First-principles data

compound	system	theory	net spin on all the C atoms [electrons]	net spin on all the Si atoms [electrons]
4H-carborundum	native carbon interstitial, 4H polytype, q = +1, S = 1/2, ~C1	DD-PBE0 on HSE06 geometries	0.83	0.17